Computed values

PBEsol gives Ag3LiSn2H4 (C2, #5) a formation energy of 0.22 eV per atom.